orthorhombic Sb2Se3 in Pnma, As on Se's site, site 4c at 0.37 0.25 0.55, in the growth that favours it most
functional: r²SCAN+rVV10 with HSE06 band edges
formation energy with Fermi level in mid gap: 0.50 eV